hexagonal Mg2PtAl (P6_3/mmc, no. 194)
functional: r2SCAN+rVV10
elongation of the equilibrium shape: 1
flatness of the equilibrium shape: 1.3
share of the equilibrium shape on its main form of face: 26 %
mean surface energy of the equilibrium shape: 1.363 J/m²
formation energy of a 5 nm particle: -0.541 eV per atom
sphericity of the equilibrium shape: 0.95

tetragonal LaZrIr (P4/nmm, no. 129)
functional: r²SCAN
net moment: 0.00 μB per atom

orthorhombic PrGaO3 (Pnma, no. 62)
functional: a search for hops corrected in HSE06 (with a learned potential, which alone relaxed some or all structures)
migration barrier for interstitial Cu along the easiest path, by HSE06: 0.531 eV

Y3Cu4Si4 (Immm)
functional: r²SCAN
mean energy of a set of vacancies: 1.95 eV

tetragonal AgCuZnSnTe4 (I-4, no. 82)
functional: r2SCANh
net moment: 0.00 μB per atom

trigonal SrGe4O9(10-10) surface (P321, no. 150)
functional: HSE06, as a correction to r2SCAN
remark: a learned potential puts a cut that couldn't be used 0.25 J/m² lower
electron affinity by HSE06: 3.95 eV
ionisation energy by HSE06 at the most stable face: 9.17 eV

monoclinic Sc3Se2S2(201) surface (C2/m, no. 12)
functional: r2SCAN+rVV10
work function: 4.10 eV

V2CrRe (Fm-3m)
functional: r²SCAN
density: 10.59 g/cm³
energy above competing phases: 44 meV/atom
cohesive energy: 5.34 eV/atom
states at Fermi level: 0.57 per eV per atom